compound  system  theory  remark  change in mean [BE(O 1s) − BE(Ga 2p)] vs. crystalline β-Ga₂O₃ [eV]  avg. O 1s − Zn 2p BE separation shift (sample minus ZnO crystal) [eV]
a-Ga-Zn-O (cation ratio Ga:Zn = 5:1)  no defects, quench #5  LAK ΔSCF on r2SCAN geometries  such values missed their lab check; a learned potential made the glass  -0.11  0.04